{"compound": "CaY2SnO6", "space_group": "R3", "method": "HSE06+BSE", "lowest direct exciton binding energy [eV]": 0.553, "first bright exciton energy E_X [eV]": 4.962, "n(589 nm) with excitonic effects": 2.042}
{"compound": "trigonal H2Sb2ZrO6", "space_group": "#164", "method": "HSE06+BSE", "lowest direct exciton binding energy [eV]": 0.951, "first bright exciton energy E_X [eV]": 4.303, "n(589 nm) with excitonic effects": 1.979}
{"compound": "tetragonal Cs2N3Br", "space_group": "#127", "method": "HSE06+BSE", "lowest direct exciton binding energy [eV]": 2.485, "n(589 nm) with excitonic effects": 1.799}
{"compound": "trigonal SrMg2F6", "space_group": "#162", "method": "G0W0+BSE", "lowest direct exciton binding energy [eV]": 1.772, "first bright exciton energy E_X [eV]": 10.26, "n(589 nm) with excitonic effects": 1.397}
{"compound": "orthorhombic silicon disulfide", "space_group": "#72", "system": "under +5.4% shear between [100] and [010]", "method": "HSE06+BSE", "lowest direct exciton binding energy [eV]": 0.971, "n(589 nm) with excitonic effects": 2.234}
{"compound": "SrSb2Sc2O7", "space_group": "R32", "method": "HSE06+BSE", "lowest direct exciton binding energy [eV]": 0.900, "first bright exciton energy E_X [eV]": 3.975, "n(589 nm) with excitonic effects": 2.058}
{"compound": "BaZrAsPO8", "space_group": "Cm", "system": "-2.4% biaxial strain in the (001) plane", "method": "HSE06+BSE", "lowest direct exciton binding energy [eV]": 1.207, "first bright exciton energy E_X [eV]": 5.016, "n(589 nm) with excitonic effects": 1.849}
{"compound": "fluorite-type barium bromide", "space_group": "#225", "lab value": "BaBr2 (orthorhombic, Pnma): refractive index 1.75 (at 589 nm)", "method": "HSE06+BSE", "lowest direct exciton binding energy [eV]": 0.635, "n(589 nm) with excitonic effects": 1.984}